K2Li2HfSe4 [C2/m], neutral K vacancy, 27-atom cell, from the pure elements by mBEEF (remark: doubtful: it includes the strain energy of another functional's geometry) -> E$_{f}$ 3.20 eV
Ca4Ga2Al [R-3m], neutral Ga interstitial, 28-atom cell, from the pure elements by DFT (PBEsol) -> E$_{f}$ -0.95 eV
orthorhombic Co$_{3}$GeNiSi [Pmn2$_{1}$], neutral nickel-on-cobalt antisite defect (NiCo) (next to 5 Co, 3 Ge, 3 Ni and 2 Si), 24-atom supercell, referenced to the pure elements by PET-OMat-S (machine-learned potential) -> E$_{f}$ -0.18 eV
monoclinic InS$_{4}$Sc$_{6}$ [P2$_{1}$/m], neutral indium-on-sulfur antisite defect (InS) (site 2 of 2), 44-atom supercell, referenced to the pure elements by hybrid DFT (HSE06) (remark: doubtful: it includes the strain energy of another functional's geometry) -> E$_{f}$ 4.33 eV
RbKAgP [P2_1/m, no. 11], neutral K on the Rb site, vs. pure elements, 32 atoms/cell by MACE-MPA-0+D3(BJ) (machine-learned potential) -> E$_{f}$ -0.10 eV
triclinic As$_{3}$GaIn$_{6}$P$_{4}$ [P1], neutral gallium-on-phosphorus antisite defect (GaP) (site 1 of 4), 28-atom supercell, referenced to the pure elements by DFT (PBEsol) -> E$_{f}$ 1.98 eV
SrCa4S5 [C2/m], neutral Li interstitial, 30-atom cell, from the pure elements by r2SCAN+D4 -> E$_{f}$ 1.12 eV
orthorhombic AlAu$_{5}$Pd$_{6}$ [Immm], neutral palladium vacancy (VPd) (next to 2 Al, 6 Au and 5 Pd), 24-atom supercell, referenced to the pure elements by DFT (r2SCAN) -> E$_{f}$ 1.15 eV
orthorhombic GeV$_{6}$W [Amm2], neutral germanium-on-vanadium antisite defect (Ge$_{\mathrm{V}}$) (site 1 of 4), 32-atom supercell, referenced to the pure elements by DFT (r2SCAN) -> E$_{f}$ -1.07 eV
orthorhombic Al$_{4}$NbRuTi$_{2}$ [Pmmm], neutral interstitial hydrogen (H$_{\mathrm{i}}$), 32-atom supercell, referenced to the pure elements by hybrid DFT (HSE06) (remark: doubtful: it includes the strain energy of another functional's geometry) -> E$_{f}$ 0.10 eV
La3PSe2 [P-3m1], neutral Se vacancy, 24-atom cell, from the pure elements by PET-OMat-S (machine-learned potential) -> E$_{f}$ 4.54 eV
orthorhombic cobalt phosphosulfide [Pmn2$_{1}$], neutral sulfur-on-phosphorus antisite defect (SP), 24-atom supercell, referenced to the pure elements by r2SCAN+rVV10 -> E$_{f}$ 0.68 eV
Cu2GaAlTe4 [I-42m], neutral Te vacancy, 32-atom cell, from the pure elements by MACE-MPA-0 (machine-learned potential) -> E$_{f}$ 2.61 eV
tetragonal Nb$_{5}$W$_{2}$ [I4/mmm], neutral tungsten vacancy (VW), supercell size: 35 atoms, chemical potential limit: W-rich by DFT (r2SCAN) -> E$_{f}$ 3.81 eV
monoclinic Ca$_{4}$Mg [Cc], neutral interstitial nitrogen (N$_{\mathrm{i}}$), supercell size: 30 atoms, chemical potential limit: Ca-rich by DFT (PBEsol) -> E$_{f}$ -2.16 eV
In2Ga3P4Sb [P1], neutral In vacancy (site 1 of 2), 30-atom cell, from the pure elements by AM05 (remark: doubtful: it includes the strain energy of another functional's geometry) -> E$_{f}$ 3.50 eV